Within r2SCAN+U+rVV10, monoclinic Cu4URuV6O24 (No. 14) is found to have a largest atomic moment of 1.06 μB, a magnetisation of 0.00 T and a lead of parallel spins over the best other order of -2 meV per magnetic atom.
Within HSE, orthorhombic Ni6TiO8 (No. 63) is found to have a largest atomic moment of 1.69 μB, a magnetisation of 0.00 T and a lead of parallel spins over the best other order of -88 meV per magnetic atom.
rhombohedral Ca2Fe6O11 (No. 155) was studied in r2SCAN+U (remark: the magnetic order is undecided), where its largest atomic moment equals 4.00 μB, its magnetisation equals 0.70 T and its lead of parallel spins over the best other order equals -117 meV per magnetic atom.
Within r²SCAN, orthorhombic FeCoPt (No. 44) is found to have a largest atomic moment of 3.18 μB, a magnetisation of 1.62 T, a size of the spin polarisation at Fermi level of 43 % and a lead of parallel spins over the best other order of 35 meV per magnetic atom.
monoclinic La2Gd4O9 (No. 12) was studied in r²SCAN, where its largest atomic moment equals 6.84 μB, its magnetisation equals 0.00 T and its lead of parallel spins over the best other order equals -3 meV per magnetic atom.
cubic MnFeAs (No. 216) was studied in r²SCAN, where its largest atomic moment equals 3.52 μB, its magnetisation equals 0.53 T and its size of the spin polarisation at Fermi level equals 99 %. Experiment gives MnFeAs (tetragonal, P4/nmm) an ordered moment of 3.6 μB (for Mn, 290 K).
Within r²SCAN, tetragonal Y2Co3NiSi4 (No. 115) (remark: the magnetic order is undecided) is found to have a largest atomic moment of 1.00 μB, a magnetisation of 0.11 T, a size of the spin polarisation at Fermi level of 30 % and a lead of parallel spins over the best other order of 5 meV per magnetic atom.
monoclinic V7S8 (No. 12) was studied in r²SCAN (remark: the magnetic order is undecided), where its largest atomic moment equals 2.13 μB and its magnetisation equals 0.14 T.
PuO2(SO4) (C2/m) was studied in r2SCAN+rVV10 (remark: the magnetic order is undecided), where its largest atomic moment equals 1.61 μB, its magnetisation equals 0.20 T and its lead of parallel spins over the best other order equals 0.0 meV per magnetic atom.
Within r2SCAN+U, Mg9V2O12 (C2/m) (remark: the magnetic order is undecided) is found to have a largest atomic moment of 1.57 μB, a magnetisation of 0.21 T and a lead of parallel spins over the best other order of 0.0 meV per magnetic atom.
trigonal Ti6Sn2O (No. 164) was studied in r²SCAN (remark: the magnetic order is undecided), where its largest atomic moment equals 0.22 μB, its magnetisation equals 0.00 T, its size of the spin polarisation at Fermi level equals 0.00 % and its lead of parallel spins over the best other order equals -2 meV per magnetic atom.
tetragonal ZrAu2 (No. 139) was studied in r²SCAN (remark: the magnetic order is undecided), where its largest atomic moment equals 0.22 μB, its magnetisation equals 0.00 T, its size of the spin polarisation at Fermi level equals 0.00 % and its lead of parallel spins over the best other order equals -1 meV per magnetic atom.
rhombohedral Ta3V3MoSe14 (No. 146) was studied in r2SCAN+D4 (remark: the magnetic order is undecided), where its largest atomic moment equals 1.33 μB, its magnetisation equals 0.15 T and its lead of parallel spins over the best other order equals -1 meV per magnetic atom.
Within r²SCAN, Ba6Mo5O20(AsO4) (P-1) (remark: the magnetic order is undecided) is found to have a largest atomic moment of 0.46 μB, a magnetisation of 0.02 T and a lead of parallel spins over the best other order of 0.0 meV per magnetic atom.
Within r²SCAN, tetragonal TaWPt2 (No. 119) (remark: the magnetic order is undecided) is found to have a largest atomic moment of 0.86 μB, a magnetisation of 0.38 T, a size of the spin polarisation at Fermi level of 2 % and a lead of parallel spins over the best other order of -0.4 meV per magnetic atom.
MgV10Cu7 (Amm2) was studied in r²SCAN, where its largest atomic moment equals 0.46 μB, its magnetisation equals 0.00 T and its size of the spin polarisation at Fermi level equals 1 %.